First-principles data

[PET-OMat-S (machine-learned potential)] AgAl₄ intermetallic in R3̄m, #166: formation energy = -0.02 eV/atom
[MACE-MPA-0 (machine-learned potential)] ZnGeSe₃ in R3̄, #148: volume = 25.1 Å³/atom